Simulation summary

- CdCsP [No. 194]: vdW-DF (remark: without LO-TO splitting) top zone-centre optical mode 235 cm⁻¹
- SnPdTi₆ [No. 200]: DFT-r2SCAN cell volume per atom 16.9 Å^3/atom
- CrB-type SrSi [No. 63]: DFT-r2SCAN near-Fermi-level density of states (DOS, window half-width ≈ 0.2 eV) 0.304 states/eV per atom
- Zr₃Ca₄O₁₀ [No. 139]: DFT-HSE06 formation energy per atom -3.21 eV/atom
- Pd₂SrGeP [No. 107]: DFT-r2SCAN (remark: without LO-TO splitting) top zone-centre optical mode 256 cm⁻¹
- Sn₃ZrO₈ [No. 121]: DFT-PBEsol formation energy per atom -2.08 eV/atom
- CoIrGeSi [No. 31]: DFT-PBEsol (remark: without LO-TO splitting) top zone-centre optical mode 460 cm⁻¹
- PdPt₂LaSi₂ [No. 164]: r2SCAN+SOC cell volume per atom 18.0 Å^3/atom
- NiRuSc₂ [No. 123]: DFT-PBEsol (remark: without LO-TO splitting) top zone-centre optical mode 322 cm⁻¹
- CaSb2SnO6 [R3], +2.25% shear strain between [1-100] and [0001]: DFT-r2SCAN (remark: doubtful) energy difference ΔE with respect to the unstrained lattice 0.522 meV per atom, shear stress 0.442 GPa
- B2 FeCo: DFT-PBEsol net spin moment 2.21 μB/atom; vs lab value: saturation moment per atom 2.42 μB (ordered alloy)
- ordered CsNa₀.₂₅Li₀.₇₅Se [No. 121]: PET-OMAD-S+D3(BJ) (machine-learned potential) cell volume per atom 27.1 Å^3/atom